(110)-oriented tetragonal Ca<sub>2</sub>ZnN<sub>2</sub> surface in I4/mmm, no. 139, 10.0 Å film by DFT-HSE06 -> electron affinity 2.27 eV
lonsdaleite (C) in P6<sub>3</sub>/mmc, no. 194, substitutional phosphorus, 1 in 48 by revPBE+D3(BJ) (remark: doubtful: it includes the strain energy of another functional's geometry) -> substitution energy E<sub>sub</sub> 6.12 eV
rhombohedral CuCrS<sub>2</sub> in R3m, no. 160, nickel-for-copper substitution, 1 in 7 by SevenNet-l3i5 (machine-learned potential) -> substitution energy E<sub>sub</sub> 0.19 eV
monoclinic Ga<sub>2</sub>AlAs<sub>3</sub> in Pm, no. 6, neutral gallium-on-aluminum antisite (site 2 of 2), 24-atom cell, from the pure elements by DFT (LDA) (remark: doubtful: it includes the strain energy of another functional's geometry) -> energy of formation 0.31 eV
(100)-oriented orthorhombic AgCoGaO<sub>3</sub> surface in Pmn2<sub>1</sub>, no. 31, 8.0 Å film by DFT-PBE -> D(E) averaged from about 0.2 eV below to about 0.2 eV above E<sub>F</sub> 0.313 states/eV per atom, spin polarisation in the vicinity of the Fermi level -80.98 %, maximum site-projected spin moment 2.479 μ_B
orthorhombic IrCo<sub>3</sub> in Cmmm, no. 65, zinc-for-cobalt substitution (next to 8 Co and 4 Ir), 8.33% Zn by DFT-PBEsol -> lattice parameter a 5.093 Å, unit-cell edge length b 7.105 Å, lattice parameter c 2.575 Å, mean dopant–neighbour distance over the 12 closest atoms 2.582 Å, ΔV/V (per-atom volumes) 1.478 %
(001)-oriented monoclinic CoCu<sub>3</sub> surface in C2/c, no. 15, 5.3 Å film by DFT-PBEsol -> calculated band gap 0.00 eV
cubic Mn<sub>3</sub>AlC in Pm-3m, no. 221 by DFT-PBE -> D(E) averaged from about 0.4 eV below to about 0.4 eV above E<sub>F</sub> 0.814 states/eV per atom, spin polarisation in the vicinity of the Fermi level -29.38 %, maximum site-projected spin moment 1.198 μ_B; vs observed: ordered moment = 1.25 μB (perovskite type, for Mn)
trigonal GeSi<sub>5</sub> in P3m1, no. 156 by DFT-PBEsol -> lattice parameter a 3.875 Å, lattice parameter c 9.481 Å, density ρ 2.869 g/cm³, average nearest-neighbor distance ⟨d<sub>NN</sub>⟩ 2.361 Å, smallest separation between two non-hydrogen atoms 2.350 Å
tetragonal MnFeNi<sub>2</sub> in I-4m2, no. 119 by SevenNet-l3i5 (machine-learned potential) -> isotropic shear modulus μ (Hill approximation) 65.31 GPa, aggregate Young's modulus Y (VRH) 176.0 GPa, elastic modulus C<sub>11</sub> 237.0 GPa, elastic modulus C<sub>12</sub> 184.8 GPa, elastic modulus C<sub>13</sub> 168.3 GPa, elastic modulus C<sub>33</sub> 220.5 GPa
(001)-oriented monoclinic WMoC surface in P2<sub>1</sub>/c, no. 14, 6.1 Å film by DFT-PBE -> E<sub>vac</sub> − E<sub>F</sub> 4.28 eV
Li2NbBiO6 in R-3, (11-20) surface, 5.2 Å film by HSE06@PBE -> calculated minimum vertical band gap 2.696 eV
trigonal Hg<sub>2</sub>SSe in P3m1, no. 156 by SCAN -> calculated band gap 0.00 eV
triclinic Ge<sub>2</sub>SnSiO<sub>8</sub> in P1, no. 1 by MACE-MPA-0 (machine-learned potential) (remark: doubtful: the cell and its end members may not have kept one structure) -> mixing energy relative to GeSiO<sub>4</sub> and GeSnO<sub>4</sub> in the C2 structure -2.228 meV per atom
trigonal TiSnS<sub>4</sub> in P-3m1, no. 164, neutral interstitial hydrogen, under -1.2% of biaxial strain in the (0001) plane, 24-atom cell, from the pure elements by DFT (LDA) (remark: doubtful: it includes the strain energy of another functional's geometry) -> energy of formation -0.27 eV
(001)-oriented monoclinic FeAsS surface in P2<sub>1</sub>/c, no. 14, 5.3 Å film by DFT-PBEsol (remark: doubtful) -> ionization potential 4.92 eV